Ga2 Mn1 Se4 (I-42m) by r²SCAN → elastic stiffness C11 64.1 GPa, elastic stiffness C12 45.1 GPa, elastic stiffness C13 26.8 GPa, elastic stiffness C33 54.5 GPa, elastic stiffness C44 23.2 GPa, elastic stiffness C66 43.6 GPa
C6 La1 Y2 (C2/m) by r²SCAN → optical absorption per unit volume of a small spherical particle in water between 400 and 700 nm 70 μm²/μm³, optical absorption per unit volume of a small spherical particle in water between 700 and 1350 nm 2.7 μm²/μm³
In1 La1 Mg1 (P-62m) by r²SCAN → atomic volume 29 A^3/atom
Br6 Ge1 Sr2 (P2_1/c) by r2SCAN+rVV10 → average Bader charge of Sr 1.61 e, average Bader charge of Ge 0.98 e, average Bader charge of Br -0.70 e
Nb1 Sb1 V2 (P4_2/mmc) by r²SCAN → D(E_F) with spin-orbit interaction 0.34 per eV per atom
Bi6 Pd2 Pt1 (P-31m) by r2SCAN+rVV10 → Pd 4d contribution to N(E_F) in states per eV per Pd atom 0.20, Pt 5d contribution to N(E_F) in states per eV per Pt atom 0.25, Bi 6s contribution to N(E_F) in states per eV per Bi atom 0.043, Bi 6p contribution to N(E_F) in states per eV per Bi atom 0.53
VMnRu (P3m1) by r²SCAN → shortest Mn–Ru bond length 2.56 Å, shortest V–Mn bond length 2.56 Å, shortest V–Ru bond length 2.57 Å
Au2 Br8 Ca1 (I422) by r2SCAN+rVV10 → hole effective mass m_h* in the (001) plane 3.1 m_0, m_h* along c 1.7 m_0
Ba1 Cu1 Fe1 O5 Y1 (P4mm) by r2SCAN+U → bulk-to-shear modulus ratio 1.89, v_l 5.86 km/s, transverse speed of sound 3.26 km/s, mean sound speed 3.63 km/s, Θ_D 462 K, κ_L,min 1.3 W/m-K
Cl5 Co1 La4 (C2/m) by r2SCAN+rVV10 → E above hull 22 meV/atom, cohesion energy 4.81 eV per atom, mass per unit volume 5.11 g cm⁻³
Cr1 Mn1 P1 (P-62m) by r²SCAN → Cr 3d contribution to N(E_F) in states per eV per Cr atom 0.35, Mn 3d contribution to N(E_F) in states per eV per Mn atom 0.46, P 3p contribution to N(E_F) in states per eV per P atom 0.11
Y8Pt3Se4S (R-3m) by r²SCAN (remark: metallic, and in good metals electrons carry most of the heat) → bulk-to-shear modulus ratio 2.14, v_l 4.19 km/s, transverse speed of sound 2.25 km/s, mean sound speed 2.51 km/s, Θ_D 259 K, κ_L,min 0.58 W/m-K
Cs2 Hf1 Te6 Tm2 (C2/m) by HSE06 (remark: 4f levels left out) → calculated bandgap energy 1.4 eV
Ca2CuO2Cl (R-3m) by r²SCAN → hole effective mass m_h* in the (001) plane 13 m_0
Bi2 Ga1 O6 Tl1 (R3) by r²SCAN → Bi 6p electron count per atom (filled states) 1.3, centre of gravity of the occupied Bi 6p states with respect to the top of the valence band -3.36 eV, Ga 4s electron count per atom (filled states) 0.5, centre of gravity of the occupied Ga 4s states with respect to the top of the valence band -5.58 eV, Ga 4p electron count per atom (filled states) 0.8, centre of gravity of the occupied Ga 4p states with respect to the top of the valence band -3.67 eV
Cr4 Ga1 Te8 (F-43m) by HSE06 → calculated bandgap energy 0.0 eV
Ag1 Np1 Sr1 Te3 (P2_1/m) by r2SCAN+rVV10 → shortest Ag–Te bond length 2.85 Å, shortest Np–Te bond length 3.11 Å, shortest Sr–Te bond length 3.35 Å
Cu2 La5 Sb1 (I4/mcm), Mössbauer hyperfine parameters of 121Sb by r²SCAN → Sb Mössbauer shift δ (w.r.t. InSb) 1.38 mm/s, Sb quadrupole interaction eQV_zz 3.84 mm/s, zz component of the Sb electric-field-gradient tensor in its principal axis system -8.76 ×10²¹ V/m², Sb-site field-gradient asymmetry parameter 0.00
Bi6 Ca1 La1 (P4/mmm) by r2SCAN+rVV10 → atomic volume 30 A^3/atom
C11H14BrNO3S (P-1) by r2SCAN+rVV10 → VB1–VB2 splitting 0.05 eV
LaScNi2As2 (P-3m1) by r²SCAN → La 5d contribution to N(E_F) in states per eV per La atom 0.57, La 4f contribution to N(E_F) in states per eV per La atom 0.035, Sc 3d contribution to N(E_F) in states per eV per Sc atom 0.33, Ni 3d contribution to N(E_F) in states per eV per Ni atom 0.20, As 4s contribution to N(E_F) in states per eV per As atom 0.002, As 4p contribution to N(E_F) in states per eV per As atom 0.083
Au1 Ca1 Sn1 (Imm2) by r²SCAN → Au 5d electron count per atom (filled states) 9.7, mean energy of the filled gold 5d states measured from the Fermi level -5.11 eV, Sn 5s electron count per atom (filled states) 1.6, mean energy of the filled tin 5s states measured from the Fermi level -7.95 eV, Sn 5p electron count per atom (filled states) 3.5, mean energy of the filled tin 5p states measured from the Fermi level -3.04 eV
La2 S2 Te1 (Immm) by r2SCAN+rVV10 → atomic volume 36 A^3/atom
Au2 Ba2 In1 (C2/c) by r²SCAN → real part of the dielectric function at 633 nm -8.1, ε_2 at 633 nm 14
Cu2 Mg2 Sc3 (Cmmm) by r²SCAN → optical absorption per unit volume of a small spherical particle in water between 400 and 700 nm 26 μm²/μm³, optical absorption per unit volume of a small spherical particle in water between 700 and 1350 nm 5.8 μm²/μm³
Cr1 Mn1 O12 V4 (P1) by r2SCAN+U → G-modulus 32.7 GPa, modulus of elasticity in tension 84.6 GPa, Poisson ratio 0.29, mass per unit volume 3.45 g cm⁻³, incompressibility K 68.1 GPa, Ranganathan–Ostoja-Starzewski anisotropy index 0.54
Cu4 Pd7 Rh1 (P-1) by r²SCAN → Rh 4d electron count per atom (filled states) 8.2, mean energy of the filled rhodium 4d states measured from the Fermi level -2.33 eV, Pd 4d electron count per atom (filled states) 9.3, mean energy of the filled palladium 4d states measured from the Fermi level -2.71 eV, Cu 3d electron count per atom (filled states) 9.8, mean energy of the filled copper 3d states measured from the Fermi level -2.13 eV
Co1 Sc2 (I4/mcm) by r²SCAN → optical absorption per unit volume of a small spherical particle in water between 400 and 700 nm 16 μm²/μm³, optical absorption per unit volume of a small spherical particle in water between 700 and 1350 nm 5.2 μm²/μm³
Cr4 Sc1 W1 (F-43m) by r²SCAN → K_0 227 GPa
Y6Bi3SbSe2 (C2/m) by r2SCAN+rVV10 → D(E_F) with spin-orbit interaction 0.32 per eV per atom
C10H7N3O5Zn (Cc) by r2SCAN+rVV10 → elastic stiffness C44 11.8 GPa, elastic stiffness C55 22.7 GPa, elastic stiffness C66 11.1 GPa, elastic stiffness C15 7.4 GPa, elastic stiffness C25 -3.7 GPa, elastic stiffness C35 5.6 GPa
PuO2(O2)·4H2O (C2/c) by HSE06 → calculated bandgap energy 2.9 eV